Simulation summary

crystal; space group; method; lattice parameter a [Å]; lattice constant b [Å]; unit-cell edge length c [Å]; D_calc [g cm⁻³]; mean nearest-neighbour distance [Å]; minimum distance from Ge to its nearest neighbors [Å]
YGe3; Cmcm; r2SCAN; 4.024; 21.10; 3.897; 6.160; 2.604; 2.469